Calculated properties

## Cl segregated at the Σ5 (310)[001] symmetric tilt grain boundary in bcc Mo, substitutional at a Mo site 0.8 Å from the GB plane, one solute per 0.78 nm²
r²SCAN results
remark: this method missed its lab check
dopant or impurity segregation energy, bulk Mo substitutional site as zero (negative if trapped): -1.80 eV